Simulation summary

In-Ga-Zn oxide (amorphous, 3:1:2 metal atomic ratio), Zn atom (neighbours O at 1.90, 1.97 and 1.99 Å; nearest metal Ga at 2.68 Å; 1.96 Å from the defect) at an O vacancy (charge +1; the missing O was bonded to 1 In, 1 Ga and 2 Zn; nearest metals Ga at 1.9 Å, Zn at 2.0 Å, Zn at 2.4 Å, In at 2.6 Å and In at 3.4 Å)
functional: LAK on r²SCAN geometries
remark: not checked against measurements; a learned potential made the glass; the isotropic part lacks core polarization; this form is never the stable one in HSE06
⁶⁷Zn isotropic hf coupling: 173 MHz
⁶⁷Zn HFC tensor principal value of least magnitude: 161 MHz
principal value of A(⁶⁷Zn) with the second-largest magnitude: 163 MHz
⁶⁷Zn HFC tensor principal value of greatest magnitude: 196 MHz

bare α-Al2O3(0001), ordered monolayer of the phosphonic acid C6H6F9O3P (R-PO(OH)2 → RPO3H* + H*, R = 1H,1H,2H,2H-perfluorohexyl, H* on a surface anion), 2.56 molecules per nm², 1 per cell
functional: BEEF-vdW on rev-vdW-DF2 geometries
remark: not checked against measurements; protons moved, so the layer isn't quite the equation's product; includes a rearrangement of the surface
reaction energy per molecule relative to the uncoated surface and gas-phase molecules (negative = favorable): -4.34 eV

clean Ru(0001) surface, C atom (bonded to 2 H and 2 C; one of 2 alike) of intact adsorbed Ru(EtCp)2, 0.99 nm⁻² coverage
functional: RPBE ΔSCF on r²SCAN+rVV10 geometries
remark: its lab check passed, but had no case like this; at best metastable, as a reacted form is lower
binding energy of the C 1s photoemission line (zero at the Fermi level, calibrated using one measured line): 285.07 eV

isolated neutral Mg–Ir atom pair, in the lowest electronic state located
functional: scalar-relativistic r²SCAN
energy of the next electron configuration found above the lowest at 0.9 Å separation: 0.46 eV
energy of the next electron configuration found above the lowest at 1 Å separation: 0.81 eV
energy of the next electron configuration found above the lowest at 1.5 Å separation: 0.34 eV
energy of the next electron configuration found above the lowest at 1.8 Å separation: 0.70 eV
energy of the next electron configuration found above the lowest at 2 Å separation: 0.34 eV